First-principles data

## titanium silicide (TiSi) in Fm3̄m, #225
DFT (LDA) results
heat of formation: -0.51 eV per atom
lab value: TiSi (orthorhombic, Pnma): formation enthalpy -39.2 kcal/mol, or -0.85 eV/atom

## PbSrNb2O6 in I-42m
revPBE results
remark: doubtful: it includes the strain energy of another functional's geometry
heat of formation: -2.37 eV per atom